Simulation summary

| formula | system | theory | remark | C_Q (e²qQ/h) of ¹⁷O [MHz] |
|---|---|---|---|---|
| amorphous InGaZnO4 of low density (5.24 g/cm³) | O atom (bonded to 2 Ga and 1 Zn at 1.86 to 1.97 Å), defect-free, quenched sample 1 | HSE06 on r²SCAN geometries | such values missed their lab check; a learned potential made the glass | 5.39 |